* tetragonal Tl2MnSiSe4(100) [I-42m], film thickness 7.9 Å: r2SCAN (remark: not the ground state) E_vac − E_VBM 5.62 eV